Calculated properties

At the DFT-r2SCAN level, Zr9Ni11 [I4/m, no. 87] shows a density of 7.68 g/cm³.

According to DFT-r2SCAN, AgAu2Zn6 [C2/m, no. 12] (remark: elastically unstable) has a density of 10.9 g/cm³.

According to DFT-r2SCAN, Mg2AuInS4 [I-42m, no. 121] has a density of 4.34 g/cm³.

According to DFT-r2SCAN, Pd6CuGa [P4/mmm, no. 123] (remark: elastically unstable) has a density of 11.1 g/cm³.

At the r²SCAN+U level, Mn2F5 [C2/c] shows a density of 4.37 g/cm³. Experimentally, Mn2F5 (phase not stated) has a density of 3.93 g/cm³ (powder, X-ray density from the cell, X-ray diffraction).

According to DFT-r2SCAN, UCuSb2 [P21/m, no. 11] has a density of 9.68 g/cm³.

According to DFT-r2SCAN, MgHf3Co8 [P3m1, no. 156] has a density of 10.6 g/cm³.

At the DFT-r2SCAN level, Ti4CN [P2/m] shows a density of 4.71 g/cm³.

According to DFT-r2SCAN, KLiTiO3 [Cmcm] has a density of 3.14 g/cm³.

At the r²SCAN+U+rVV10 level, In4Ti3Br12 [Cm] shows a density of 4.45 g/cm³.

At the DFT-r2SCAN level, Ag5F6 [C2/m, no. 12] shows a density of 6.53 g/cm³.

According to DFT-r2SCAN, ScPdPtZn [F-43m, no. 216] (remark: elastically unstable) has a density of 10.8 g/cm³.